Task: estimate the r2SCAN+U result for Al$_{2}$CrO$_{5}$ (C2/c, No. 15) (at 300 K).
Answer: lattice thermal conductivity 15 W/(m K), isotopically pure κ$_{ph}$ 15 W/(m K), κ$_{lat}$ (grain size 100 nm) 9.7 W/(m K), lattice heat diffusivity 5.1 mm²/s, C$_{V}$/V 3.03 MJ/(m³ K) and heat-capacity-weighted mean anharmonic linewidth relative to frequency (%) 1.2

Q: What does r2SCAN meta-GGA give for CuZn$_{2}$(PO$_{4}$)$_{2}$ (P$\bar{1}$, No. 2) (at 600 K)?
A: The lattice thermal conductivity is 3.5 W/(m K), the isotopically pure κ$_{ph}$ is 3.5 W/(m K), the κ$_{lat}$ (grain size 100 nm) is 2.7 W/(m K), the lattice heat diffusivity is 1.1 mm²/s, the C$_{V}$/V is 3.28 MJ/(m³ K) and the heat-capacity-weighted mean anharmonic linewidth relative to frequency (%) is 4.0.

Task: estimate the r2SCAN+U+rVV10 result for caesium nickel bromide (P6$_{3}$/mmc, No. 194) (at 300 K).
Answer: lattice thermal conductivity 1.1 W/(m K), isotopically pure κ$_{ph}$ 1.1 W/(m K), κ$_{lat}$ (grain size 100 nm) 0.99 W/(m K), lattice heat diffusivity 0.82 mm²/s, C$_{V}$/V 1.35 MJ/(m³ K) and heat-capacity-weighted mean anharmonic linewidth relative to frequency (%) 4.0

Task: estimate the r2SCAN meta-GGA result for BiAlTeO$_{6}$ (P312, No. 149) (at 300 K).
Answer: lattice thermal conductivity 6.7 W/(m K), isotopically pure κ$_{ph}$ 6.8 W/(m K), κ$_{lat}$ (grain size 100 nm) 4.7 W/(m K), lattice heat diffusivity 2.8 mm²/s, C$_{V}$/V 2.42 MJ/(m³ K) and heat-capacity-weighted mean anharmonic linewidth relative to frequency (%) 1.2

Q: What does r2SCAN meta-GGA give for Cu$_{2}$ZnHfS$_{4}$ (I$\bar{4}$2m, No. 121) (at 300 K)?
A: The lattice thermal conductivity is 3.8 W/(m K), the isotopically pure κ$_{ph}$ is 3.8 W/(m K), the κ$_{lat}$ (grain size 100 nm) is 2.3 W/(m K), the lattice heat diffusivity is 2.0 mm²/s, the C$_{V}$/V is 1.91 MJ/(m³ K) and the heat-capacity-weighted mean anharmonic linewidth relative to frequency (%) is 1.9.

Task: estimate the r2SCAN+U result for high-pressure vanadyl diphosphate (at 300 K).
Answer: κ$_{lat}$ (a axis) 7.3 W/(m K), κ$_{ph}$ ∥ b 8.0 W/(m K) and lattice thermal conductivity along the c axis 6.0 W/(m K)

Q: What does r2SCAN+rVV10 give for Cs$_{2}$HgO$_{2}$ (I4/mmm, No. 139) (at 300 K)?
A: The lattice thermal conductivity is 1.6 W/(m K), the isotopically pure κ$_{ph}$ is 1.6 W/(m K), the κ$_{lat}$ (grain size 100 nm) is 1.4 W/(m K), the lattice heat diffusivity is 1.2 mm²/s, the C$_{V}$/V is 1.38 MJ/(m³ K) and the heat-capacity-weighted mean anharmonic linewidth relative to frequency (%) is 5.7.

Task: estimate the r2SCAN meta-GGA result for Mg$_{2}$ZnF$_{6}$ (P$\bar{3}$m1, No. 164) (at 600 K).
Answer: κ$_{lat}$ (a axis) 2.6 W/(m K), κ$_{ph}$ ∥ b 2.6 W/(m K) and lattice thermal conductivity along the c axis 1.9 W/(m K)